{"formula": "Y,Nb-codoped polar orthorhombic ZrO2 (Pca2₁) with 3.12% Y and 3.12% Nb on the cation sites", "case": "fully relaxed, one Zr30YNbO64 SQS, lowest unconstrained polarization switching pathway found for 32 f.u.", "xc": "r2SCAN+rVV10", "volume per cation at the transition state [Å3]": 34.01, "computed bandgap energy (at the transition state) [eV]": 3.8}
{"formula": "gaseous SnMe2(OMe)2⁻", "case": "doublet, anion of: dimethoxodimethyltin", "xc": "ωB97X-D3(BJ)", "O-Sn-O bond angle [deg]": 169}
{"formula": "the aqueous conversion of [AsO2(HO2)2]⁻ (distorted tetrahedral, singlet, ligand bound by 2 O, protonated at O ×2) to [AsO(HO2)2(OH)2]⁻ (trigonal bipyramidal, singlet, ligand bound by 2 O, protonated at O ×2)", "case": "balanced by liquid water; ligand, in any protonation state: peroxide", "xc": "LC-ωPBE-D3(BJ)/SMD//B3LYP-D4 with no outer waters", "remark": "not checked against measurements", "standard ΔG at 25 °C [kJ mol⁻¹]": 9.8}
{"formula": "gaseous RhH(OAc)2", "case": "name: bis(acetato)hydridorhodium", "xc": "PBE0-D3(BJ)//ωB97X-D3(BJ)", "remark": "not checked against measurements", "vertical IE [eV]": 8.98, "first adiabatic ionization energy [eV]": 8.68, "electron affinity (vertical) [eV]": 0.12, "adiabatic electron affinity [eV]": 1.54, "vertical detachment energy of the anion [eV]": 3.29}
{"formula": "gas-phase reaction Mo(acac)3 → Mo(acac)2(CH3) + CH3C(O)CHCO", "case": "acac: acetylacetonate", "xc": "rev-vdW-DF2//PBE0-D3(BJ)", "remark": "not checked against measurements", "molar reaction enthalpy at 298 K [kJ mol⁻¹]": 299.9}
{"formula": "m-ZrO2", "case": "S replacing O, 3-coordinate O site, mean O–Zr bond length 2.09 Å, spin-only moments 0 μB (charge +6) and 1 μB (charge +5), charge +5 in a higher-lying local minimum", "xc": "DD-r2SCAN", "remark": "it has rearranged away from the named sites; one charge is never the lowest (negative U); an unsure charge correction; the host also self-traps holes; such values missed their lab check", "emission bandwidth at 0 K for hole capture by a center of charge +5 [eV]": 0.56}
{"formula": "loss of one O atom from adsorbed CH3C(O)CHC(O)CH2O to the Cu(111) surface, leaving CH3C(O)CHC(CH2)O* and O*", "xc": "harmonic transition-state theory on optB88-vdW//rev-vdW-DF2", "remark": "the same calculation in rev-vdW-DF2 missed its lab check on barriers", "log10 of the forward rate constant in s⁻¹ at 200 °C": 3.4, "log10 of the forward rate constant in s⁻¹ at 300 °C": 5.1, "log10 of the forward rate constant in s⁻¹ at 400 °C": 6.2, "log10 of the reverse rate constant in s⁻¹ at 300 °C, per site at unit coverages": 6.5}
{"formula": "amorphous InGaZnO4 with one O atom replaced by F", "case": "threefold O site in the pristine host, with Ga at 1.89 Å, Zn at 2.02 Å and In at 2.18 Å", "xc": "HISS", "remark": "a learned potential made the glass; not checked against measurements; one site in one model", "transition level (+1/-1) below Ec [eV]": -1.01}
{"formula": "gaseous MoMeCl4⁺", "case": "triplet, rearranged, cation of: tetrachloro(methyl)molybdenum", "xc": "ωB97X-D3(BJ)", "net Hirshfeld charge on the Mo atom [e]": 0.69, "minimum Hirshfeld atomic charge q(Cl) [e]": -0.04, "maximum Hirshfeld partial charge among the Cl atoms [e]": 0.17, "Hirshfeld ρs(Mo)": 1.54, "lowest integrated spin density on a single Cl atom (Hirshfeld partitioning)": 0.06, "maximum Hirshfeld spin population on a single Cl atom": 0.14}
{"formula": "BP", "sg": "F-43m", "case": "CTB on (111), rotational twin", "xc": "r²SCAN", "remark": "not checked against measurements", "fault energy per unit area [mJ/m²]": 18.9, "unrelaxed fault energy [mJ/m²]": 26.1}
{"formula": "gaseous MoO(OMe)2⁻", "case": "doublet, anion of: dimethoxooxomolybdenum", "xc": "ωB97X-D3(BJ)", "energy of zero-point vibrations [eV]": 2.295}
{"formula": "(010)-oriented 180° domain boundary in polar orthorhombic HfO2, space group Pca2_1", "case": "tetragonal pattern retained, polar layers in registry, εa = 0% and εb = +3% normal to the polar axis", "xc": "r²SCAN", "remark": "not checked against measurements", "γDW [mJ/m²]": 274.5, "rigid-wall hopping barrier for one step, O staying in its cation tetrahedron [mJ/m²]": 141.1, "change of P across the DW, with O remaining inside its cation tetrahedron [μC/cm2]": 95.7}
{"formula": "single O atom on a freestanding h-BN monolayer with one N vacancy", "case": "the relaxed defect's two sides differ, and one is called the upper", "xc": "RPBE-D3(0) on r2SCAN+rVV10 geometries", "remark": "barely checked against measurements", "binding energy Eb at the lowest-energy site (with respect to the isolated atom, positive for binding) [eV]": 8.60, "energy relative to ½ O2 (at its deepest site) [eV]": -5.72, "energy relative to an adatom on the pristine sheet (at its deepest site) [eV]": -6.99}
{"formula": "Si", "case": "substitutional Au paired with an interstitial H atom, charge +1, spin 1/2, about C1 symmetry, nucleus: Si with 3 Si at 2.32 to 2.39 Å and 1 Au at 2.36 Å, 4.01 Å from the atom with the most spin", "xc": "HSE06", "∫(ρ↑ − ρ↓) dV over the atom's Voronoi cell [electrons]": 0.058, "site-projected net spin of s character (PAW sphere) [electrons]": 0.001, "site-projected net spin of p character (PAW sphere) [electrons]": 0.019, "atomic d spin population ρd (PAW sphere) [electrons]": 0.003}
{"formula": "CN* → C* + N* on C-precovered Rh(111) (4.0 C atoms/nm²)", "case": "slab area 1.01 × 10⁻¹⁴ cm² per cell", "xc": "harmonic transition-state theory on rev-vdW-DF2", "remark": "this method missed its lab check on clean surfaces' barriers; the layer rearranges into a higher form than its reference, and a lower one may exist", "log10 of the forward rate constant in s⁻¹ at 200 °C": -6.9, "log10 of the forward rate constant in s⁻¹ at 300 °C": -3.7, "log10 of the forward rate constant in s⁻¹ at 400 °C": -1.4}
{"formula": "B-Ta2O5", "sg": "C2/c", "case": "interstitial F atom", "xc": "DD-RSH-CAM", "remark": "a lower state may be missing; the guest may have taken a host atom's site; this method missed its lab check", "highest stable charge state [e]": 3}
{"formula": "bare Ru(0001)", "case": "inhibitor layer of CF3C2H4SH (bound by CF3C2H4SH → C3H4SF3* + ½ H2), 1.57 nm² cell", "xc": "rev-vdW-DF2//r2SCAN+rVV10", "remark": "r2SCAN+rVV10 missed its lab check on layers' densities and losses", "differential adsorption reaction energy per molecule, 0 → 0.6 molecules/nm² (negative = exothermic) [eV]": -2.43, "differential adsorption reaction energy per molecule, 0.6 → 1.3 molecules/nm² (negative = exothermic) [eV]": -2.39, "differential adsorption reaction energy per molecule, 1.3 → 1.9 molecules/nm² (negative = exothermic) [eV]": -2.34, "differential adsorption reaction energy per molecule, 1.9 → 2.5 molecules/nm² (negative = exothermic) [eV]": -2.39, "differential adsorption reaction energy per molecule, 2.5 → 3.2 molecules/nm² (negative = exothermic) [eV]": -2.32, "differential adsorption reaction energy per molecule, 3.2 → 3.8 molecules/nm² (negative = exothermic) [eV]": -2.41}
{"formula": "ZrCl4/Si0.5Ge0.5(100) adsorption system, clean p(2×2) substrate with buckled dimers", "case": "undissociated, 0.82 molecules/nm²", "xc": "HSE06-D3//r2SCAN+rVV10", "remark": "the same calculation in r2SCAN+rVV10 missed its lab check; one random arrangement of the alloy", "E_ads (negative for stable adsorption) [eV]": -1.76}
{"formula": "dissociative electron ionisation of an isolated PtO(OH) molecule giving neutral Pt(OH), O⁺ and 2 outgoing electrons", "xc": "PBE0-D3(BJ)//ωB97X-D3(BJ)", "remark": "not checked against measurements", "thermodynamic energy threshold E_thr at 0 K [eV]": 18.13}
{"formula": "ZrSiO4", "sg": "I4_1/amd", "case": "Er replacing Zr", "xc": "r²SCAN", "QTAIM charge of the Er atom with the defect in the -1 charge state [e]": 2.27}
{"formula": "Al(C2H5)(CH3)* → Al(C2H5)* + CH3* on Al-terminated Al3Ti(110)", "xc": "harmonic transition-state theory on rev-vdW-DF2", "remark": "this method missed its lab check on barriers; no saddle, as the path falls straight to the products", "log10 of the forward rate constant in s⁻¹ at 200 °C": 11.6, "log10 of the forward rate constant in s⁻¹ at 300 °C": 11.7, "log10 of the forward rate constant in s⁻¹ at 400 °C": 11.8, "log10 of the reverse rate constant in s⁻¹ at 300 °C, per site at unit coverages": 11.6}
{"formula": "an isolated pair of neutral V and Se atoms", "case": "lowest electronic state found, positive if the Se end is positive", "xc": "scalar-relativistic r2SCAN", "net electric dipole at a pair distance of 0.6 Å [D]": 0.04, "net electric dipole at a pair distance of 0.7 Å [D]": 0.79, "net electric dipole at a pair distance of 0.8 Å [D]": 1.43, "net electric dipole at a pair distance of 0.9 Å [D]": 1.28, "net electric dipole at a pair distance of 1 Å [D]": 0.05, "net electric dipole at a pair distance of 1.1 Å [D]": -0.38}
{"formula": "the reaction SiHOC(CH3)(CHC(CH3)(O))* → SiOC(CH3)(CHC(CH3)(O))* + H* on Ru/Si-terminated CsCl-type RuSi(110)", "xc": "rev-vdW-DF2", "r(Si···H) of the scissile bond in the transition structure [angstrom]": 2.84, "transition-state imaginary-mode wavenumber with immobile slab atoms, sign dropped [cm^-1]": 330, "net Bader charge of the adsorbate at the transition state [e]": -0.22, "ZPE difference between transition state and initial state [eV]": -0.10}
{"formula": "CH2CHC adsorbed on Si-terminated ZrSi2(021) (axes c < a < b)", "xc": "rev-vdW-DF2", "remark": "this method missed its lab check", "E_f (vs. CH4(g), H2(g)) [eV]": 2.83}
{"formula": "H⁻ formation from gaseous SnH2(AsH3) by electron-induced ion-pair dissociation, leaving SnH(AsH3)⁺", "xc": "r2SCAN-D4//ωB97X-D3(BJ)", "remark": "not checked against measurements", "thermodynamic energy threshold E_thr at 0 K [eV]": 8.50}
{"formula": "amorphous SiO2 with 4.1 OH per nm²", "case": "reaction Mo(cht)(CO)3 → Mo(cht)(CO)2* + CO (Mo(cht)(CO)3 = tricarbonyl(cycloheptatriene)molybdenum) at a full inhibitor layer of acetic acid (bound by AcOH + OH* → C2H3O2* + H2O; 3.4 per nm²), 1.45 nm² cell, gas at 10 Pa", "xc": "transition-state theory on rev-vdW-DF2//r2SCAN+rVV10", "remark": "not checked against measurements; a spectator ligand has slipped on or left its metal; a structure isn't fully relaxed; from a constrained structure, not a true saddle; one patch of a glass that a learned potential made; the separated products may be too high; the slab has a lower form; with estimated vibrations", "log₁₀ of the net reaction rate per surface site (s⁻¹) at 150 °C, side reactions ignored": -22.4, "log₁₀ of the net reaction rate per surface site (s⁻¹) at 250 °C, side reactions ignored": -18.4, "log₁₀ of the net reaction rate per surface site (s⁻¹) at 350 °C, side reactions ignored": -15.6}
{"formula": "Ir(C2H4)2(acac)/O2 thermal ALD of Ir on Ir(111) with an additional CH3OH pulse at the end of each cycle", "case": "doses: 10 Pa for 2 s then 100 Pa for 10 s then 100 Pa for 10 s, with 5 s purges, acac: acetylacetonate", "xc": "a mean-field microkinetic model on rev-vdW-DF2 (worse than guessing on published processes)", "remark": "this model missed its lab check; depends on steps whose barriers are unknown; the model has no sink for the precursor's carbon, so any that stays limits growth; rests on which adsorbates are assumed to crowd each other; the precursor may go on decomposing, so the real window may end far lower; the film may be impure", "lower limit of the ALD temperature window (scanned from 50 to 400 °C) [°C]": 150}
{"formula": "fivefold site on the (100) surface of ScF3", "case": "reaction Sc(HCOO)2* + F* + HCOOH(g) → Sc(HCOO)3* + HF(g) at a top Sc atom (originally bonded to 5 F), periodic surface cell, 1.62 nm² in area", "xc": "RPBE//r2SCAN+rVV10", "remark": "not checked against measurements; a state may be metastable", "reaction energy ΔE for taking up the ligand [eV]": 0.88}
{"formula": "In,Ta-codoped polar orthorhombic HfO2 (Pca2₁) with 6.25% In and 6.25% Ta on the cation sites", "case": "unstressed, one Hf28In2Ta2O64 special quasi-random structure, single-domain, long axis labelled 1, positive 3 along the polarization relative to the fluorite parent phase", "xc": "r2SCAN+rVV10", "remark": "not checked against measurements", "piezoelectric stress constant e33 [C/m2]": -1.42, "piezoelectric stress constant e31 [C/m2]": -1.80, "piezoelectric stress constant e32 [C/m2]": -1.44, "piezoelectric stress constant e15 [C/m2]": -0.25, "piezoelectric stress constant e24 [C/m2]": 0.63}
{"formula": "Al2O3/Al0.25Ga0.75N(0001) interface with a nearby oxygen vacancy", "case": "interface 1 between Al0.25Ga0.75N (Ga face, (0001)) and amorphous Al2O3, 2.7 Å into the Al2O3, 4 Al nearest neighbours", "xc": "HSE06", "remark": "one site in one model; one charge is only metastable; not converged with the cell's size; a lower structure may be missing; this method missed its lab check", "thermodynamic charge transition level ε(+2/+1) referenced to the Al0.25Ga0.75N valence band maximum [eV]": 4.23, "Ec − E(+2/+1), Al0.25Ga0.75N [eV]": -0.52, "thermodynamic transition level ε(+2/+1) relative to the valence band maximum of amorphous Al2O3 [eV]": 4.67, "energy from the +2/+1 transition level up to the amorphous Al2O3 CBM [eV]": 0.77}
{"formula": "3C-SiC", "case": "Cr replacing Si, neutral defect with 2 unpaired electrons, concentration 1 × 10²⁰ cm⁻³", "xc": "HSE06 (partly with r2SCAN force constants) + T-matrix and Boltzmann transport", "remark": "the same calculation in r2SCAN missed its lab check; leaves out scattering by the defect's spin or reorientation; from a small supercell, whose images affect the defect strongly", "average defect scattering rate of 2 THz phonons from the force-constant difference alone [ns⁻¹]": 0.060, "average defect scattering rate of 3 THz phonons from the force-constant difference alone [ns⁻¹]": 0.31, "average defect scattering rate of 4 THz phonons from the force-constant difference alone [ns⁻¹]": 1.0, "average defect scattering rate of 6 THz phonons from the force-constant difference alone [ns⁻¹]": 6.5, "average defect scattering rate of 8 THz phonons from the force-constant difference alone [ns⁻¹]": 53, "average defect scattering rate of 12 THz phonons from the force-constant difference alone [ns⁻¹]": 31}
{"formula": "loss of one O atom from adsorbed MoO2Cl2 to the Mo(110) surface, leaving MoOCl2* and O*, at a boron precoverage of 23.2 atoms per nm²", "case": "slab area 1.12 × 10⁻¹⁴ cm² per cell", "xc": "harmonic transition-state theory on RPBE//rev-vdW-DF2", "remark": "may be too fast, as any rise to the separated fragments isn't counted", "log10 of the forward rate constant in s⁻¹ at 200 °C": 8.6, "log10 of the forward rate constant in s⁻¹ at 300 °C": 9.2, "log10 of the forward rate constant in s⁻¹ at 400 °C": 9.7, "log10 γ at 300 °C, γ = reaction probability per gas-surface collision": -4.9}